First-principles data

PtPdSi<sub>4</sub> (R-3m), strained +3% in shear between [1-100] and [0001] by DFT (PBE) → density of states within about 0.2 eV of the Fermi level 0.447 states/eV per atom, shear stress -0.403 GPa
PtNiSi (F-43m), at 20 GPa by DFT (PBE) → density of states within about 0.2 eV of the Fermi level 0.559 states/eV per atom, mean Fermi velocity 7.122 10⁵ m/s
Ni<sub>3</sub>Cu (P-6m2) by DFT (PBEsol) → density of states within about 0.2 eV of the Fermi level 1.522 states/eV per atom, mean Fermi velocity 2.104 10⁵ m/s, spin polarisation near the Fermi level -74.52 %, largest spin moment on one atom 0.633 μB, Drude plasma energy (mean over directions) 5.622 eV, Drude plasma energy (in the basal plane) 5.905 eV
SiGe (I-4m2), on the lattice of SiSn by rSCAN → density of states within about 0.2 eV of the Fermi level 0.427 states/eV per atom